Computed values

At the r2SCAN+rVV10 level, a Cl atom (bonded to W, and to 3 Mo of the surface) of intact adsorbed WCl5 on Mo(110)-(2×1) with 0.5 ML of O in threefold hollow sites (at a coverage of 0.89/nm²) (remark: partly dissociated, with a bond stretched by over 18%; at best metastable, as a reacted form is lower) shows a bond length Cl-W of 2.65 Å, a shortest bond length Cl-Mo (to the surface) of 2.57 Å, a longest bond length Cl-Mo (to the surface) of 2.82 Å and a height above the adsorbate-free surface's top heavy atom of 1.0 Å.